Computed values

| Compound | Symmetry | Theory | Result |
|---|---|---|---|
| MnBaF6 | R-3 | r²SCAN+U | elastic stiffness constant C15 12.9 GPa |
| Pd3Ta2S8 | Pbam | DFT (r2SCAN) | enthalpy of formation -0.83 eV per atom |
| Ca2Na2F7 | P-4m2 | DFT (r2SCAN) | net magnetization 0.09 μB per atom |
| In3Ir2Sr3 | C2/m | DFT (r2SCAN) | nearest-neighbour Ir–Ir distance 2.56 Å; distance between the nearest iridium and indium atoms 2.74 Å; distance between the nearest strontium and iridium atoms 2.88 Å; distance between the nearest strontium and indium atoms 3.33 Å |